Simulation summary

r2SCAN predicts that VRhAl2 [P4/mmm] has a Re(ε) at 633 nm of -0.41 and an imaginary part of the dielectric function at 633 nm of 25.
r2SCAN gives MgRhP [Pnma] a Re(ε) at 633 nm of -1.8 and an imaginary part of the dielectric function at 633 nm of 11.
r2SCAN gives TiAgIn₂ [P4/mmm] a Re(ε) at 633 nm of 9.7 and an imaginary part of the dielectric function at 633 nm of 24.
r2SCAN predicts that ScPdB₄ [Pbam] has a Re(ε) at 633 nm of 4.7 and an imaginary part of the dielectric function at 633 nm of 13.
r2SCAN gives Nb₂W₃Mo₂ [C2/m] a Re(ε) at 633 nm of -2.2 and an imaginary part of the dielectric function at 633 nm of 25.
r2SCAN gives YHf2Ga2 [P4/mbm] a Re(ε) at 633 nm of -0.41 and an imaginary part of the dielectric function at 633 nm of 11.
r2SCAN gives Pd₆AuTe [Fm3̄m] a Re(ε) at 633 nm of -6.0 and an imaginary part of the dielectric function at 633 nm of 23.
r2SCAN gives TaAuAl [I4mm] a Re(ε) at 633 nm of 2.9 and an imaginary part of the dielectric function at 633 nm of 26.
r2SCAN gives Nd₆Pd₁₃Zn₄ [Im3̄m] a Re(ε) at 633 nm of -3.8 and an imaginary part of the dielectric function at 633 nm of 17.
r2SCAN predicts that WNi₂Pt₆ [C2/m] has a Re(ε) at 633 nm of -12 and an imaginary part of the dielectric function at 633 nm of 36.
r2SCAN gives Ni₆GeSi [P4/mmm] a Re(ε) at 633 nm of -15 and an imaginary part of the dielectric function at 633 nm of 31.
r2SCAN gives Pd2Ag3Au4 [C2/m] a Re(ε) at 633 nm of -6.9 and an imaginary part of the dielectric function at 633 nm of 12.